Calculated properties

Within DFT (r2SCAN), BaCa2MgCd5AsP5 [Cm] is found to have a smallest principal effective mass of holes of 0.39 m0 and a ratio of the r2SCAN band gap to the average electron effective mass of 7.1 eV/mₑ.
Within r2SCAN+U+rVV10, NiO2 [C2/m] is found to have a smallest principal effective mass of holes of 4.46 m0, a highest hole effective mass in any crystal direction of 17.88 m0, an energy separation between the VBM and the opposite-spin valence band edge of 0.00 eV and a separation ΔE between the top valence band and the next lower band at the hole band edge of 0.84 eV.
Within DFT (r2SCAN), ZnBe2Te3 [P63mc] is found to have a smallest principal effective mass of holes of 0.53 m0, a highest hole effective mass in any crystal direction of 1.46 m0, a DOS effective mass md* for holes of 1.15 m0, a separation ΔE between the top valence band and the next lower band at the hole band edge of 0.00 eV, a closest approach in energy of the top valence band to the next lower band around the VBM of 0.00 eV and an energy separation between the VBM and the opposite-spin valence band edge of 0.00 eV.
Within DFT (r2SCAN), Li3CdZn2In3As3P3 [Pmm2] is found to have a smallest principal effective mass of holes of 0.10 m0, a highest hole effective mass in any crystal direction of 3.30 m0, a DOS effective mass md* for holes of 0.54 m0, a separation ΔE between the top valence band and the next lower band at the hole band edge of 0.16 eV, a closest approach in energy of the top valence band to the next lower band around the VBM of 0.10 eV and an energy separation between the VBM and the opposite-spin valence band edge of 0.00 eV.